DFT results

* BaMg2S3 (space group Immm): BLYP atomic volume 25 Å³ per atom
* Mg4PtCu (space group I422): PET-MAD-S 1.6 (machine-learned potential) arithmetic mean of the Voigt and Reuss shear moduli 29.08 GPa, isotropic Young's modulus in the Voigt–Reuss–Hill (VRH) scheme 75.73 GPa, C11 91.30 GPa, C12 67.58 GPa, C13 35.33 GPa, C33 115.7 GPa
* Ba2MgO3 (space group P-3m1): PBEsol+D3(BJ) (remark: doubtful: the cell is unstable against strain in DFT) compression modulus 95 GPa
* Rb3As (space group Fm-3m): r²SCAN (remark: without LO-TO splitting) highest Γ-point phonon frequency 93 1/cm
* Ba3Hf2O7 (space group I4/mmm): r²SCAN a-axis length 4.174 Å, cell length c 21.81 Å, density ρ 7.700 g/cc, mean nearest-neighbour (NN) spacing 2.253 Å, minimum distance from Ba to its nearest neighbors 2.654 Å, largest Ba–ligand distance in the first coordination shell 2.954 Å
* In7P5Sb2 (space group R3m): PET-MAD-S 1.6 (machine-learned potential) enthalpy of formation -0.3 eV/atom
* SrCaZn (space group P4/nmm): PET-OMat-S (machine-learned potential) atomic volume 35 Å³ per atom
* Au2HgSiTe4 (space group I-42m): PBEsol (remark: without LO-TO splitting) highest Γ-point phonon frequency 323 1/cm
* FrRbCuAgTe2 (space group C2/m): PET-MAD-S 1.6 (machine-learned potential) arithmetic mean of the Voigt and Reuss shear moduli 14.14 GPa, isotropic Young's modulus in the Voigt–Reuss–Hill (VRH) scheme 35.95 GPa, highest Γ-point phonon frequency of the simulation cell 162.3 1/cm, FrRbAg2Te2–FrRbCu2Te2 mixing energy (P-3m1 endmembers as reference) 6.881 meV per atom, Poisson's ratio (Voigt–Reuss–Hill average) 0.271, longitudinal wave speed c_L in a polycrystal 2.781 km/s
* Ta8Ir (space group I4/mmm): r²SCAN frequency of the lowest Γ-point optical mode (negative values denote imaginary frequencies) 93.11 1/cm
* LaPtSn2Si (space group I4mm): PBEsol calculated band gap 0.0 eV
* BaNi3Ga2 (space group P6/mmm): PBEsol frequency of the lowest Γ-point optical mode (negative values denote imaginary frequencies) 18.34 1/cm, ρ_ab (phonon-limited, 300 K) 41.84 micro-ohm cm, phonon-limited resistivity along the c axis at 300 K 8.402 micro-ohm cm, e-ph coupling constant 0.268, electron mean free path at 300 K 9.498 nm
* β1-Cu3Al (space group Fm-3m), uniaxially strained by +2% along [001]: r²SCAN density ρ 7.468 g/cc, mean nearest-neighbour (NN) spacing 2.505 Å, minimum distance from Cu to its nearest neighbors 2.505 Å, largest Cu–ligand distance in the first coordination shell 2.505 Å, mean lateral strain ε_lat -0.926 %
* MgCdHg4Te6 (space group P3m1): MS0 (remark: doubtful: it includes the strain energy of another functional's geometry) enthalpy of formation -0.4 eV/atom
* LiScSn2O6 (space group R3), +1.2% uniaxial strain along [0001]: rigid-ion Morse (force field) atomic volume 12 Å³ per atom
* Ti2NbTa3N6 (space group R3): PBEsol compression modulus 324 GPa
* ScZn3AlO6 (space group R3m): HSE06 calculated minimum direct energy gap 3.901 eV
* Cd3AsBr2Cl (space group Pm), in the Cd3SbBr2Cl lattice: PBEsol mean nearest-neighbour (NN) spacing 2.618 Å, average nearest-neighbor distance at the 4-coordinate As site 2.593 Å
* TiCrSe2 (space group P-31m): HSE06 (remark: doubtful) net magnetic moment μ 0.6 μB per atom
* KRhS2 (space group P-3m1): PBEsol C13 39.80 GPa, C33 111.6 GPa, C44 31.62 GPa, Poisson's ratio (Voigt–Reuss–Hill average) 0.279, longitudinal wave speed c_L in a polycrystal 5.321 km/s, polycrystalline shear wave velocity 2.948 km/s
* CuNiCrS4 (space group I222): r2SCAN+rVV10 average DOS within approximately ±0.4 eV of the Fermi level 0.552 states/eV per atom, highest Γ-point phonon frequency of the simulation cell 490.6 1/cm, Cu2CrS4–Ni2CrS4 mixing energy (I-42m endmembers as reference) 7.029 meV per atom
* Cu2HgIn2Se5 (space group Cm): GAM frequency of the lowest Γ-point optical mode (negative values denote imaginary frequencies) 25.13 1/cm
* Pb2SSe (space group P-4m2): HSE12 (remark: doubtful) average electron effective mass 0.47 mₑ
* Ti3HfCN3 (space group I4mm): HSE06 atomic volume 10 Å³ per atom
* Y3GaInN5 (space group Imm2): r²SCAN hole eff. mass (directional harmonic avg.) 0.479 mₑ
* defect chalcopyrite MnGa2Se4, (001) biaxial strain, ε = -1.2%: r²SCAN frequency of the lowest Γ-point optical mode (negative values denote imaginary frequencies) 74.98 1/cm
* SrPb2O2Br2 (space group C2/m): r²SCAN mean high-frequency relative permittivity 4.256, isotropically averaged refractive index n(λ → ∞) 2.063
* BSb (space group P42/mnm): PBEsol (remark: doubtful) static relative permittivity 11
* NaLiTa2S4 (space group P-3m1): PET-MAD-S 1.6 (machine-learned potential) arithmetic mean of the Voigt and Reuss shear moduli 55.35 GPa, isotropic Young's modulus in the Voigt–Reuss–Hill (VRH) scheme 135.5 GPa, C11 174.7 GPa, C12 60.11 GPa, C13 34.57 GPa, C33 139.6 GPa
* Mg4ZrSnO8 (space group P2/m): HSE06+BSE index of refraction n at a wavelength of 589 nm accounting for electron-hole attraction 1.956
* TiNbMg (space group Imm2): HSE06 (remark: doubtful: it includes the strain energy of another functional's geometry) enthalpy of formation 0.2 eV/atom
* Ba4TeSe3 (space group R-3m): r²SCAN (remark: without LO-TO splitting) highest Γ-point phonon frequency 158 1/cm